Simulation summary

DD-PBE0 gives substitutional F on the O site in amorphous Ga-Zn-O (Ga:Zn = 1:2) (at an O site originally bonded to Zn at 1.90 Å, Zn at 1.92 Å, Zn at 1.95 Å, Zn at 2.04 Å) (remark: a learned potential made the glass; not checked against measurements; one site in one model) a Fermi level, counted upwards from the conduction band minimum, at which the ion takes two electrons and parts into a neutral O vacancy and a distant ion (charge +1) of -0.33 eV.
RPBE on r²SCAN geometries gives a recoiling Sb atom in GaSb in F-43m (bonded to 4 Ga, 144-atom cell at 0 K, kicked about 3° off [110], 33° from pointing at a bonded neighbour, on a line that passes 0.2 Å from the Sb atom 4.3 Å ahead, one trajectory after a recoil of 15.7 eV) (remark: not checked against measurements) a maximum potential energy along the trajectory relative to the perfect crystal of 10.89 eV.
finite-field PBEsol gives those unreacted O-H bonds that were held in place (2 per cell) around the step O-H* + MoO2Cl2 → O-MoO2Cl* + HCl on HfO2(001) (monoclinic, hydroxylated, 7.6 bridging OH/nm²) (1.1 nm² cell) (remark: not checked against measurements; each bond is taken as a local mode) a sum of the infrared intensities of their stretching vibrations before the step, for light polarized along the surface normal of 12 km/mol.
r²SCAN predicts that vanadium solute at the Σ11[1-10](113) symmetrical tilt grain boundary in face-centered cubic rhodium (one solute atom per 0.84 nm²) (remark: only its sign was checked against measurements) has a free-surface minus interface segregation energy per solute atom (Rice-Wang, negative = embrittling), with the most stable site on either fracture surface of -0.07 eV and a ΔW_sep per unit area with the solute on its preferred fracture surface, at the most stable site of -0.01 J/m2.
rev-vdW-DF2 gives an Nb atom at an interstitial site inside a suspended 2H-WS2 monolayer an equilibrium charge state at midgap of 0.00 e.
r²SCAN predicts that Zr on Y's site next to interstitial O in cubic Y2O3 in Ia-3 (charge +1, on the Y site with 6 O at 2.25 to 2.33 Å) has a Bader charge of one O atom 4.1 Å from the defect center of -1.47 e and a Bader charge of one Y atom 4.5 Å from the defect center of 2.21 e.
RPBE on rescaled rev-vdW-DF2 geometries predicts that outward B diffusion at ScSi(010) (Sc-terminated) (axes c < a < b, 1.7 B atoms/nm², from its most stable site 2.15 to 4.3 Å deep to that up to 2.15 Å deep) (remark: not checked against measurements; run without spin, though it may be magnetic; the saddle leads to a state with a displaced host atom; not the effective barrier, as the route passes a lower minimum that would trap the atom) has a saddle-point energy relative to the initial site, ZPE not included of 1.05 eV.
r²SCAN+rVV10 gives the reaction O-AlCl2* + H2O2 → O-AlCl(OOH)* + HCl (co-reactant's ligand exchange; following O-H* + AlCl3 → O-AlCl2* + HCl; the grafted Al is bonded to one O and one OH of the surface) on (101) surface of α-cristobalite SiO2 with 4.9 Q³ silanols per nm² (1.63 nm² cell) (remark: charges from the smooth valence density) a transition-state Bader charge of the reacting aluminum atom of 2.47 e, a transition-state Bader charge of the reacting chlorine atom of -0.70 e, a transition-state Bader charge of the reacting oxygen atom of -0.84 e and a transition-state Bader charge of the reacting hydrogen atom of 0.66 e.